Calculated properties

r²SCAN run on Sr2CmRuO6 [P2_1/c] finished: VB effective density of states at 300 K = 2.6e+19 cm⁻³, spacing between the uppermost valence band and the next one of like spin = 0.00 eV, energy spacing ΔE between the α- and β-spin valence-band tops = 0.34 eV
r²SCAN run on ReHo3B7 [Cmcm] finished: crystallographic density D_x = 9.79 g/cm^3